DFT results

crystal & symmetry & system & observed & functional & remark & result \\
\hline
Ca2InGaN2 & P4mm & - & - & rev-vdW-DF2 & - & DOS within ~0.4 eV of E_F 0.104 states/eV per atom \\
Ge2BiInTe5 & P3m1 & indium-site gallium (GaIn), site fraction 1/4 & - & LDA & - & DOS within ~0.4 eV of E_F 0.297 states/eV per atom \\
chalcopyrite-type zinc tin diphosphide & - & tin-site silicon (SiSn), site fraction 1/8 & undoped ZnSnP2 (chalcopyrite, I-42d): band gap 1.45 eV & HSE & - & calculated maximum gap around the Fermi energy 1.931 eV; calculated HOMO-LUMO gap 1.931 eV \\
L12 Pt3In & Pm-3m & As substituting for In, 6.25% As & - & GGA-PBEsol & - & DOS within ~0.4 eV of E_F 0.656 states/eV per atom \\
Nb8TaTi2 & C2/m & - & - & HISS & - & calculated energy gap 0.00 eV \\
In6Te4Se3S & P1 & - & - & r²SCAN & - & mean interatomic distance between selenium and its 5 nearest neighbouring atoms 2.885 Å \\
Sn3Si2 & R3m & - & - & PET-OMAD-S (machine-learned potential) & - & Hill shear modulus 24.31 GPa; isotropic Young's modulus in the Voigt–Reuss–Hill (VRH) scheme 63.25 GPa; second-order elastic constant C11 89.05 GPa; second-order elastic constant C12 36.60 GPa; second-order elastic constant C13 31.34 GPa; second-order elastic constant C33 99.87 GPa \\
SrCu12 & C2/m & - & - & HSE & - & DOS within ~0.4 eV of E_F 0.250 states/eV per atom \\
Zn2Co5Fe & I4/mmm & - & - & PET-OMat-S (machine-learned potential) & - & incompressibility 163 GPa \\
LiNaTe & P-62m & tellurium-site bismuth (BiTe) (next to 6 Li and 3 Na), site fraction 1/9 & - & r²SCAN & - & net spin magnetic moment per cell 1 μB; maximum atom-resolved spin moment 0.355 μB \\
Ba3CaMg & Cmcm & neutral Mg vacancy, 30-atom cell, from the pure elements & - & SevenNet-0 (machine-learned potential) & - & E_f 0.08 eV \\
AlTa2 & I41/amd & tantalum-site tungsten (WTa) (next to 6 Al and 6 Ta), site fraction 1/16 & - & rev-vdW-DF2 & - & DOS within ~0.4 eV of E_F 0.560 states/eV per atom \\
Y2TeSe & P63/mmc & neutral tellurium-on-selenium antisite (TeSe), 32-atom simulation cell & - & HISS & - & DOS within ~0.4 eV of E_F 0.294 states/eV per atom \\
(1 0 0) CoHfSi3 surface & Cmmm & 7.6 Å thin film & - & r²SCAN & - & DOS within ~0.2 eV of E_F 0.569 states/eV per atom \\
(0 1 0) SnKH surface & P21/m & 6.9 Å thin film & - & GGA-PBEsol & - & ionization energy 2.82 eV \\
Ga6Au6Ni2Co & R3 & - & - & PET-OMat-S (machine-learned potential) & - & Hill shear modulus 14.68 GPa; isotropic Young's modulus in the Voigt–Reuss–Hill (VRH) scheme 42.04 GPa; max. Γ phonon freq. (computed cell) 217.6 cm^-1; energy of mixing ΔE_mix (reference states: CoAu2Ga2 and NiAu2Ga2, both in space group P3m1) -0.846 meV atom⁻¹; ν_H 0.432; longitudinal wave speed c_L in a polycrystal 3.275 km s⁻¹ \\
Ni2Cu3FePd & P1 & - & - & MACE-MPA-0 (machine-learned potential) & - & formation energy per atom 0.01 eV per atom \\
(0 0 1) MoTi2Ge2Si4 surface & C222 & 6.5 Å thin film & - & HSE & - & calculated energy gap 0.00 eV \\
ScRhAu2 & I-4m2 & (100) surface, 4.0 Å film & - & GGA-PBEsol & - & surface energy γ 1.65 J m-2 \\
zircon-type lanthanum orthovanadate & - & lanthanum-site niobium (Nb_La), site fraction 1/6 & - & SG4 & - & ΔE_sub 5.70 eV \\
ZrYGe & - & film, in (100) orientation,, thickness ≈ 8 Å, indices referred to the ordered cell & - & HSE & - & work function Φ 3.44 eV \\
WNbTe4 & Cm & ultrathin sheet, 1-layer & - & r2SCAN+rVV10 & doubtful: it includes the strain energy of another functional's geometry & formation energy per atom -0.20 eV per atom \\
GaZn3Pt4Sr2 & C222 & - & - & r²SCAN & - & length of lattice vector a 6.066 Å; lattice parameter b 6.099 Å; unit cell dimension c 10.52 Å \\
Al3MoTi4 & P4/mmm & neutral aluminum-on-molybdenum antisite (AlMo), relative to the pure elements, supercell of 32 atoms & - & SOGGA & doubtful: it includes the strain energy of another functional's geometry & E_f 0.20 eV \\